Computed values

aluminum/boron arsenide (001) interface / r²SCAN / interfacial energy per unit area (γ_int): 0.88 J/m²
Er3Si5/cadmium telluride (110) interface / r²SCAN / interfacial energy per unit area (γ_int): 0.11 J/m²
nickel monosilicide/indium arsenide (001) interface / r²SCAN / interfacial energy per unit area (γ_int): 1.30 J/m²
vanadium digermanide/aluminum nitride (000-1) interface / r²SCAN / interfacial energy per unit area (γ_int): 2.32 J/m²
Nb3Au/aluminum nitride (000-1) interface / r²SCAN / interfacial energy per unit area (γ_int): 2.10 J/m²
vanadium aluminum carbide/O-terminated diamond(111) interface / r²SCAN / interfacial energy per unit area (γ_int): -5.78 J/m²
C49-TiSi2/silicon(001) interface, with Al segregated at the interface / r²SCAN / interfacial energy per unit area (γ_int): 1.59 J/m²
AuZn/Ga2AsP(110) interface / r²SCAN / interfacial energy per unit area (γ_int): 0.74 J/m²
Ni5Ga3/indium phosphide (110) interface / r²SCAN / interfacial energy per unit area (γ_int): 0.91 J/m²
vanadium phosphide/zinc oxide (10-10) interface / r²SCAN / interfacial energy per unit area (γ_int): 0.43 J/m²
Cr3Si on InGaAs2(001) / r²SCAN / interfacial energy per unit area (γ_int): 1.95 J/m²
VNi3/beryllium telluride (001) interface / r²SCAN / interfacial energy per unit area (γ_int): 1.46 J/m²
yttrium diboride/β-Ga2O3(001) interface / r²SCAN / interfacial energy per unit area (γ_int): -2.66 J/m²
Nb3Ga2/silicon(001) interface / r²SCAN / interfacial energy per unit area (γ_int): 1.20 J/m²
iridium monosilicide/silicon(110) interface, with Pt segregated at the interface / r²SCAN / interfacial energy per unit area (γ_int): 0.62 J/m²
titanium diboride/3C-SiC(001) interface / r²SCAN / interfacial energy per unit area (γ_int): 2.21 J/m²
RhTe on O-terminated diamond(110) / r²SCAN / interfacial energy per unit area (γ_int): 2.06 J/m²
IrGa/α-Ga2O3(11-20) interface / r²SCAN / interfacial energy per unit area (γ_int): 1.17 J/m²
cobalt aluminide/c-BN(110) interface / r²SCAN / interfacial energy per unit area (γ_int): 3.71 J/m²
zirconium disilicide/silicon(001) interface, with P segregated at the interface / r²SCAN / interfacial energy per unit area (γ_int): 0.84 J/m²
calcium digermanide/6H-SiC(0001) interface / r²SCAN / interfacial energy per unit area (γ_int): 1.44 J/m²
NbSi2 on GaP(001) / r²SCAN / interfacial energy per unit area (γ_int): 1.42 J/m²
YZn/β-Ga2O3(001) interface / r²SCAN / interfacial energy per unit area (γ_int): -2.88 J/m²
antimony/aluminum antimonide (110) interface / r²SCAN / interfacial energy per unit area (γ_int): 0.49 J/m²
Cr3Si on Ge(001) / r²SCAN / interfacial energy per unit area (γ_int): 2.26 J/m²
Er5Si3/c-BN(110) interface / r²SCAN / interfacial energy per unit area (γ_int): 2.63 J/m²
pentaniobium trisilicide/silicon(111) interface, with Ir segregated at the interface / r²SCAN / interfacial energy per unit area (γ_int): 0.89 J/m²
Rh2Si/diamond(001) interface / r²SCAN / interfacial energy per unit area (γ_int): 4.37 J/m²
TiSi2 on Si(001), with segregated Al / r²SCAN / interfacial energy per unit area (γ_int): 1.45 J/m²
Er2Pt on 3C-SiC(001) / r²SCAN / interfacial energy per unit area (γ_int): 1.56 J/m²
hafnium monosilicide/silicon(111) interface, with Ba segregated at the interface / r²SCAN / interfacial energy per unit area (γ_int): 1.26 J/m²
TiCu2Al on 3C-SiC(110) / r²SCAN / interfacial energy per unit area (γ_int): 1.71 J/m²